Computed values

* α-quartz SiO2(0001) carrying 9.7 geminal silanols per nm² of surface, reaction O-H* + AlMe3 → O-AlMe2* + CH4 (first ligand exchange), cell cross-section 1.44 nm² parallel to the surface: r²SCAN+rVV10 (remark: this method missed its lab check on barriers) activation barrier (from the adsorbed state) 0.60 eV, transition-state energy (relative to the separated reactants) -0.45 eV, reverse barrier (from the adsorbed products) 1.77 eV, overall barrier (largest rise from any state to a later one, desorption included) 0.60 eV
* Co(CO)4 on Al/Co-terminated CoAl(110) at an initial Al adatom coverage of 14.3 × 10¹⁴ cm⁻², 0.91 nm² of surface per periodic cell: rev-vdW-DF2 shortest bond from adsorbate Co to surface Al 2.44 Å, longest Co-C bond length within the adsorbate 1.78 Å, longest C-O bond length within the adsorbate 1.16 Å
* reaction Ni(CH2CHCH2)(Cp)* → Ni(CH2CCH2)(Cp)* + H* on Si-terminated NiSi2(111) precovered with 5.2 CH2CHCH2 per nm², 1.15 nm² of surface per periodic cell: harmonic transition-state theory on optB88-vdW//rev-vdW-DF2 (remark: the same calculation in rev-vdW-DF2 missed its lab check on clean surfaces' barriers; the layer has a lower arrangement that the search missed; the surface itself rearranges; counts from the reactant's rearranged layer; the top may be too high, as its layer is in a higher form than the reactant's; the search may have missed a lower arrangement of the layer; may be too fast, as any rise to the separated fragments isn't counted) log10 of the reaction probability per collision from the gas (300 °C, if the layer doesn't block it) -20.5
* gas-phase ion-pair formation e⁻ + Cr(CO)4(PMe3) → Cr(CO)4⁻ + PMe3⁺ + e⁻: r²SCAN-D4//ωB97X-D3(BJ) (remark: not checked against measurements) thermochemical threshold energy at 0 K 7.54 eV
* N vacancy near the interface of pseudomorphic Al0.5Ga0.5N on GaN(0001), interface 1: Ga-polar GaN(0001) in contact with Al0.5Ga0.5N, site 6.1 Å into Al0.5Ga0.5N with 2 Al and 2 Ga neighbours: HSE06 (remark: one site in one model; this method missed its lab check) transition level above valence band of GaN (+3/+1) 0.55 eV, transition level below conduction band of GaN (+3/+1) 2.66 eV, transition level above valence band of Al0.5Ga0.5N (+3/+1) 0.78 eV, transition level below conduction band of Al0.5Ga0.5N (+3/+1) 3.36 eV
* β-Si3N4(0001) surface terminated with 6.0 NH2 and 6.0 NH per nm², band of the C-C stretch of CH3 bonded to C (mixed with the rock of CH3 bonded to C; the higher in wavenumber of 2 such; 2 modes per cell) at the reacting site after the step N-H* + Hf(NEtMe)4 → N-Hf(NEtMe)3* + HNEtMe, cell covering 1.5 square nanometres: r²SCAN+rVV10 (remark: the product may have lower forms) mean length of the stretching bonds 1.530 Å, Cartesian force constant between the bond's two atoms (along the bond) 16.7 eV/Å², share of the named motion in the band 36 %
* rock-salt MgO co-substituted with 1 Li at Mg sites and 1 F at O sites in 16 formula units, most stable configuration found, fully relaxed, I4mm symmetry, pseudocubic a ≤ b ≤ c: PBEsol (remark: not checked against measurements; includes local shifts around the defects) mean polar displacement of Mg along a 0.007 Å, mean polar displacement of Mg along b 0.000 Å, mean polar displacement of Mg along c 0.000 Å, ionic polarization from formal charges 0.6 μC/cm²
* a 6-layer stack of WSe2 in AbA BcB AbA BcB CaC AbA stacking, sites lettered from the bottom, anions in capitals: HSE06 on r²SCAN+rVV10 geometries (remark: not checked against measurements) share of the conduction band minimum on layer 5 from the bottom 8 %, share of the conduction band minimum on layer 6 from the bottom 2 %
* sp²-bonded a-BN with one extra Sc atom, defect charge +1, energetically preferred site of each cell, arithmetic mean over cells: r2SCAN (remark: the glass is a bond-switching model; the guest binds to a flaw of the glass in some cells; an electronic state is unsure) Bader charge of Sc 1.95 e, net spin moment 0.0 μB
* AlH(hfac) adsorbed on Al/Cu-terminated η2-CuAl(001) (axes b < c < a), hfac: hexafluoroacetylacetonate: rev-vdW-DF2 (remark: some starts fell apart, so it may be short-lived) longest O-C bond length within the adsorbate 1.46 Å, longest C-C bond length within the adsorbate 1.52 Å, longest C-F bond length within the adsorbate 1.39 Å
* ZnO (wurtzite), Na content 4.17% and B content 4.17% of cation sites, cell relaxed to zero stress, single Zn44Na2B2O48 SQS, all units switched together via the layered hexagonal phase: r²SCAN+rVV10 (remark: this method missed its lab check; real films switch at far lower fields) intrinsic coercive field from the path's steepest slope (forward) 22.0 MV/cm, intrinsic coercive field from the path's steepest slope (backward) 21.6 MV/cm
* interstitial O near the interface of Al2O3 on GaN(0001), 0.2 Å into the amorphous Al2O3 from interface 2, the N face, (000-1), of GaN against Al2O3, bonded to 3 Al at charge 0, bonded to 4 Al at charge -2: r2SCAN (remark: one site in one model; shallow levels aren't counted; the defect moves or rebonds away from this site; its depth differs with its charge) stable charge with the Fermi level at the VBM of GaN 0.00 e, stable charge with the Fermi level at the CBM of GaN -2 e
* bare cubic TaN(100), distorted, C atom (bonded to 3 H and Al) of intact adsorbed AlMe2Cl, coverage 0.65 per nm²: PBEsol ΔSCF on r²SCAN+rVV10 geometries (remark: its lab check passed, but had no case like this; the thin slab distorts; the surface is metastable, as it has a lower form; the slab is probably too thin, so it may be 0.4 eV off; the hole is probably overscreened in this small cell) core-level C 1s binding energy (from the Fermi level, calibrated to one measured line) 284.54 eV
* Si vacancy near the SiO2/Si0.5Ge0.5(001) interface (Si0.5Ge0.5 strained to Si), depth in Si0.5Ge0.5 = 7.9 Å relative to interface 1, first-shell neighbours 2×Ge, 2×Si: r2SCAN (remark: one site in one model; the same calculation in HSE06 missed its lab check) transition level above valence band of Si0.5Ge0.5 (0/-1) 0.03 eV, transition level above valence band of Si0.5Ge0.5 (-1/-2) 0.33 eV
* (301) nickel surface (Fm-3m, #225), stepped surface with (100) terraces, unreconstructed: r²SCAN+rVV10 on rescaled PBEsol geometries (remark: not checked against measurements) work function 4.60 eV [experiment: Ni (Fm-3m): work function 5.04 eV]
* hafnium nitride (Fm-3m, #225), bound C–vacancy pair, with the vacancy on the Hf site,, 1 N neighboring C, with off-lattice displacement of host N: r2SCAN (remark: rough, from a coarse k-mesh) relaxation volume 3.3 Å³
* the gas-phase protolysis HfI4 + CH3C(O)OH → Hf(CH3C(O)O)I3 + HI: PBE0-D3(BJ)//ωB97X-D3(BJ) (remark: the same calculation in ωB97M-V missed its lab check on transition metals' reaction enthalpies) reaction enthalpy at 298 K -17.1 kJ/mol
* the gas-phase dissociative electron attachment e⁻ + Sb(tBu)Cl2 → SbCl2⁻ + tBu: r²SCAN-D4//ωB97X-D3(BJ) (remark: not checked against measurements; a ground state's spin is unsure) thermochemical threshold energy at 0 K 0.23 eV
* gas-phase oxidative addition RhCp(CO) + HBr → RhHCpBr(CO): r²SCAN-D4//ωB97X-D3(BJ) (remark: the same calculation in ωB97M-V missed its lab check on transition metals' reaction enthalpies) reaction enthalpy at 298 K -201.0 kJ/mol
* amorphous In-Ga-Zn oxide (In:Ga:Zn = 3:1:1), Ga atom (bonded to 5 O at 1.89 to 2.07 Å), defect-free, quenched sample 7: r2SCAN (remark: such values missed their lab check; a learned potential made the glass) quadrupole coupling C_Q of ⁷¹Ga -15.0 MHz, field-gradient asymmetry η 0.75
* gas-phase dissociative electron attachment e⁻ + TiCpBr2 → TiBr2 + Cp⁻: CCSD(T)//ωB97X-D3(BJ) (remark: not checked against measurements; some of this molecule's thresholds have a large triples correction) thermochemical threshold energy at 0 K 2.47 eV
* aluminum nitride, (Sc_Al–Ca_Al) defect complex, charge 0, spin 1/2, about C1 symmetry, nucleus: Sc with 5 N at 2.01 to 2.88 Å, part of the defect, 4.0 Å from the atom with the most spin: r²SCAN on HSE06 geometries net spin on the atom (in its Voronoi cell) 0.001 electrons
* interstitial H in amorphous In-Si oxide (In:Si = 5:1), mean over samples, Fermi level at the conduction band minimum, against ½H2: r2SCAN (remark: a learned potential made the glass; the activation energy is too high, to judge by measurements on In-Ga-Zn oxides) lowest formation energy plus long-range migration barrier (charge +1) -0.08 eV
* the reaction SiH2Cl2* → SiH2Cl* + Cl* on Si-terminated tetragonal WSi2(112) precovered with 4.0 N(CH3)2 per nm², 1.24 nm² cell: r²SCAN+rVV10//rev-vdW-DF2 (remark: not checked against measurements) reaction energy (each species adsorbed separately) -0.83 eV
* HfSiO4 (I41/amd), F on O's site next to Ti on Hf's site, charge -1, spin 1, about Cs symmetry, nucleus: Si with 4 O at 1.60 to 1.63 Å, 3.51 Å from the atom with the most spin: DD-PBE0 on HSE06 geometries net spin on the atom (in its Voronoi cell) 0.004 electrons
* amorphous In-Ga oxide (In:Ga = 1:1), O atom (neighbours Ga at 1.86 Å (which has 5 O), In at 2.07 Å (4 O), In at 2.16 Å (5 O); 2.78 Å from the defect) at an O vacancy (charge 0; the missing O was bonded to 3 In and 1 Ga; nearest metals Ga at 1.6 Å, In at 2.1 Å, In at 2.3 Å, In at 2.6 Å and In at 3.2 Å): LAK with a full core hole on r²SCAN geometries (remark: such values missed their lab check; a learned potential made the glass) shift of the onset of the O K-edge absorption (relative to the same atom without the defect) -0.06 eV, shift of the centroid of the O K-edge absorption (relative to the same atom without the defect) -0.12 eV
* a 4-layer stack of GaSe in AbbA BccB CbbC BccB stacking, sites lettered from the bottom, anions in capitals: rev-vdW-DF2 (remark: not checked against measurements) mean electrostatic potential at layer 2's atoms minus layer 1's (from the bottom) -13.8 mV, mean electrostatic potential at layer 3's atoms minus layer 2's (from the bottom) -0.3 mV, mean electrostatic potential at layer 4's atoms minus layer 3's (from the bottom) -11.4 mV
* aqueous-phase Si–O bond scission in the SiO2 cluster model Si(OSiH3)(OH)2-OH by HF in the presence of H3PO4, associative route in 1 M pre-associated etchant with 3 extra explicit solvent waters: ωB97M-V/SMD//B3LYP-D4 (remark: this method missed its lab check) Gibbs energy barrier at 25 °C (largest rise from the reactants or any minimum reached first) 56.5 kJ/mol, log10 of the Eyring rate per bond in s⁻¹ (25 °C, 1 mol/L of preassociated etchant) 2.9
* RuAl(110) with 1.0 fluorine atoms per square nanometre on the terrace, etch step *RuF2 + *F → RuF3(g) (the Ru is an adatom, and takes F from the terrace), simulation cell with a 1.00 nm² cross-section parallel to the surface: r²SCAN+rVV10 (remark: r2SCAN+rVV10's magnetism here may be an artefact) Bader charge of the reacting Al atom at the transition state 1.83 e, Bader charge of the reacting F atom at the transition state -0.71 e
* β-gallium(III) oxide (C2/m, #12), Re_Ga, Ga site with O coordination number 6 and average bond distance 2.00 Å, supercell moment 2 μB for charge +2, 3 μB for charge +1: HSE06 (remark: the carrier changes its orbital on the way; such barriers missed their lab check, and real ones can be far lower) classical capture barrier from the configuration-coordinate curves (electron capture at charge +2) 0.48 eV, Marcus capture barrier (electron capture at charge +2) 0.51 eV
* O vacancy near the amorphous Al2O3/β-Ga2O3(-201) interface, 3.4 Å into the amorphous Al2O3 from interface 1, at a site bonded to 3 Al, Fermi level at the VBM of β-Ga2O3, against O2 molecules: HSE06 (remark: one site in one model; a lower structure may be missing; not checked against measurements) formation energy (charge +2) -2.34 eV
* N3≡Ga• dangling bond near the SiO2/Al0.25Ga0.75N polar-face interfaces, 0.6 Å into the Al0.25Ga0.75N from interface 1, the metal face, (0001), of Al0.25Ga0.75N against SiO2, total charge 0, reaction: among the atoms of Ga• + NH3, a step that breaks N-H and forms Ga-H: r²SCAN+rVV10 (remark: one path at one site in one model; not checked against measurements) energy of the initial state relative to the neutral dangling bond alone and NH3 in the gas -1.48 eV, energy of the final state relative to the neutral dangling bond alone and NH3 in the gas -0.21 eV